Crystal, Symmetry, System, Method, Result
Ba₃MgAg₂, "P4/mmm, #123", -, PET-MAD-S 1.6 (machine-learned potential), volume 35.7 Å³ per atom
CdZn₄O₅, "R3m, #160", +3% biaxial strain in the (0001) plane, MACE-MPA-0 (machine-learned potential), lowest optical phonon frequency at Γ (imaginary shown as negative) 42.76 1/cm